Calculated properties

Compound	System	Method	Remark	Result
the aqueous cleavage of the Si-F bond of Si(OH)2F-F by water	3 further explicit waters, in pure water, associative path	ωB97M-V/SMD//B3LYP-D4	this method missed its lab check	overall free-energy barrier ΔG‡ (25 °C, largest climb from the reactants or any earlier minimum) 46.8 kJ mol⁻¹; log10 of the Eyring rate constant per bond (s⁻¹) in pure water at 25 °C 4.6
aqueous cleavage of the Sn-O bond of Sn(OH)3-OIn(OH)2(H2O) (a cluster model of an oxide of In, Ga, Zn or Sn, such as IGZO or ITO) by oxalic acid	3 further explicit waters, etchant at 1 mol/L, a path on which the metal first binds the new group	r2SCAN-D4/SMD//B3LYP-D4	this method missed its lab check; the metal has fewer neighbors than in many solids, so may react far more easily than its film; the metal may hold too few waters; ωB97M-V's barriers on metals are below measured ones; forms with a further bridge, which can be much lower, were left out	overall free-energy barrier ΔG‡ (25 °C, largest climb from the reactants or any earlier minimum) 67.3 kJ mol⁻¹; decadic logarithm of the Eyring–Polanyi rate per bond in s⁻¹ at 25 °C with etchant at 1 mol dm⁻³ 1.0
the aqueous cleavage of the Si-O bond of Si(CH3)3-OSi(OH)3 (a cluster model of a silylated oxide or low-k film) by HF	3 further explicit waters, etchant at 1 mol/L, associative path	PBE0-D3(BJ)/SMD//B3LYP-D4	this method missed its lab check	overall free-energy barrier ΔG‡ (25 °C, largest climb from the reactants or any earlier minimum) 119.3 kJ mol⁻¹; decadic logarithm of the Eyring–Polanyi rate per bond in s⁻¹ at 25 °C with etchant at 1 mol dm⁻³ -8.1
the aqueous cleavage of the Si-Ge bond of SiH2(GeH3)-GeH3 (a cluster model of SiGe) by HF2⁻ with NH4⁺	3 further explicit waters, etchant at 1 mol/L, its parts already together, an alternative to the lowest path found, associative path	ωB97M-V/SMD//B3LYP-D4	this method missed its lab check; ωB97M-V's barriers for Ge and SiGe are far above those from measured etch rates	overall free-energy barrier ΔG‡ (25 °C, largest climb from the reactants or any earlier minimum) 92.9 kJ mol⁻¹
the aqueous cleavage of the Si-O bond of Si(OSiH3)F2-OSiH3 (a cluster model of SiO2) by H3PO4 with H3O⁺	3 further explicit waters, etchant at 1 mol/L, its parts already together, associative path	r2SCAN-D4/SMD//B3LYP-D4	this method missed its lab check	overall free-energy barrier ΔG‡ (25 °C, largest climb from the reactants or any earlier minimum) 60.7 kJ mol⁻¹; per-bond log10 TST rate (rate in s⁻¹) for 1 M preassociated etchant at T = 25 °C 2.2
water-induced splitting of the Si–N linkage of Si(OH)3-NH2 (a molecular model of silicon nitride) in aqueous media	2 further explicit waters, in pure water, associative path	PBE0-D3(BJ)/SMD//B3LYP-D4	this method missed its lab check; ωB97M-V's Si-N barriers are far below those from measured etch rates	overall free-energy barrier ΔG‡ (25 °C, largest climb from the reactants or any earlier minimum) 50.0 kJ mol⁻¹; log10 of the Eyring rate constant per bond (s⁻¹) in pure water at 25 °C 4.0
aqueous oxidation of the Si-Si bond of SiH3-SiH3 (a cluster model of silicon) by peracetic acid	3 further explicit waters, etchant at 1 mol/L, one-step oxidation	r2SCAN-D4/SMD//B3LYP-D4	this method missed its lab check	overall free-energy barrier ΔG‡ (25 °C, largest climb from the reactants or any earlier minimum) 75.4 kJ mol⁻¹; decadic logarithm of the Eyring–Polanyi rate per bond in s⁻¹ at 25 °C with etchant at 1 mol dm⁻³ -0.4
aqueous cleavage of the Ge-Ge bond of GeH2(GeH3)-GeH3 (a cluster model of germanium) by HO2⁻ (keeping its O-O bond)	3 further explicit waters, etchant at 1 mol/L, an alternative to the lowest path found, associative path	PBE0-D3(BJ)/SMD//B3LYP-D4	this method missed its lab check; rough, as a constrained structure stands in for a saddle; ωB97M-V's barriers for Ge and SiGe are far above those from measured etch rates	overall free-energy barrier ΔG‡ (25 °C, largest climb from the reactants or any earlier minimum) 106.9 kJ mol⁻¹
the aqueous cleavage of the Si-Ge bond of SiH(OH)2-GeH3 (a cluster model of SiGe) by water	3 further explicit waters, in pure water, an alternative to the lowest path found, direct path with no adduct	ωB97M-V/SMD//B3LYP-D4	this method missed its lab check; ωB97M-V's barriers for Ge and SiGe are far above those from measured etch rates	overall free-energy barrier ΔG‡ (25 °C, largest climb from the reactants or any earlier minimum) 78.6 kJ mol⁻¹
the aqueous cleavage of the Si-O bond of Si(CH3)(OH)2-OSiH3 (a cluster model of a low-k organosilicate) by NH2OH (by its O)	3 further explicit waters, etchant at 1 mol/L, associative path	r2SCAN-D4/SMD//B3LYP-D4	this method missed its lab check	overall free-energy barrier ΔG‡ (25 °C, largest climb from the reactants or any earlier minimum) 86.1 kJ mol⁻¹; decadic logarithm of the Eyring–Polanyi rate per bond in s⁻¹ at 25 °C with etchant at 1 mol dm⁻³ -2.3
the aqueous cleavage of the Si-H bond of Si(GeH3)2F-H (a cluster model of SiGe) by OH⁻	3 further explicit waters, etchant at 1 mol/L, associative path	ωB97M-V/C-PCM//B3LYP-D4	this method missed its lab check	overall free-energy barrier ΔG‡ (25 °C, largest climb from the reactants or any earlier minimum) 57.9 kJ mol⁻¹; decadic logarithm of the Eyring–Polanyi rate per bond in s⁻¹ at 25 °C with etchant at 1 mol dm⁻³ 2.6
aqueous oxidation of the Si-Si bond of SiF-Si under the dimer of a nine-atom cage cut from Si(100) and capped with H (a cluster model of silicon) by HO2⁻	3 further explicit waters, etchant at 1 mol/L, multistep oxidation	ωB97M-V/SMD//B3LYP-D4	this method missed its lab check	overall free-energy barrier ΔG‡ (25 °C, largest climb from the reactants or any earlier minimum) 21.0 kJ mol⁻¹; decadic logarithm of the Eyring–Polanyi rate per bond in s⁻¹ at 25 °C with etchant at 1 mol dm⁻³ 9.1; log_10 of the per-bond second-order Eyring rate constant (M⁻¹ s⁻¹) at 25 °C in the dilute limit 9.1
the aqueous cleavage of the Si-O bond of Si(OH)3-OB(OH)3⁻ (a cluster model of borosilicate glass) by OH⁻	3 further explicit waters, etchant at 1 mol/L, an alternative to the lowest path found, associative path	LC-ωPBE-D3(BJ)/SMD//B3LYP-D4	this method missed its lab check; continuum solvation is poor at so high a charge	overall free-energy barrier ΔG‡ (25 °C, largest climb from the reactants or any earlier minimum) 73.3 kJ mol⁻¹
Si–C bond cleavage by aqueous HF2⁻ in the low-k organosilicate cluster model Si(OH)F2-CH3	3 further explicit waters, etchant at 1 mol/L, associative path	ωB97M-V/C-PCM//B3LYP-D4	this method missed its lab check; B3LYP-D4 and ωB97M-V disagree, so the saddle may be misplaced	overall free-energy barrier ΔG‡ (25 °C, largest climb from the reactants or any earlier minimum) 125.7 kJ mol⁻¹; decadic logarithm of the Eyring–Polanyi rate per bond in s⁻¹ at 25 °C with etchant at 1 mol dm⁻³ -9.2
wet-etch reaction in which liquid water breaks the Si-Si bond of silicon modeled as a SiH(SiH3)F-SiH3 cluster	3 further explicit waters, in pure water, an alternative to the lowest path found, associative path	LC-ωPBE-D3(BJ)/SMD//B3LYP-D4	this method missed its lab check	overall free-energy barrier ΔG‡ (25 °C, largest climb from the reactants or any earlier minimum) 108.9 kJ mol⁻¹
breaking of the Al-O bond in [Al(OH)3-OSi(OH)3]⁻ (a model cluster for aluminum silicate) by H3PO4 in aqueous solution	3 further explicit waters, etchant at 1 mol/L, an alternative to the lowest path found, a path on which the metal first binds the new group	PBE0-D3(BJ)/SMD//B3LYP-D4	this method missed its lab check; the metal has fewer neighbors than in many solids, so may react far more easily than its film; the metal may hold too few waters; ωB97M-V's barriers on metals are below measured ones; forms with a further bridge, which can be much lower, were left out	overall free-energy barrier ΔG‡ (25 °C, largest climb from the reactants or any earlier minimum) 48.3 kJ mol⁻¹